r²SCAN gives the (010) surface of Na2US3 (space group C2/m) (17.8 Å film) a largest spin moment on one atom of 2.210 μB.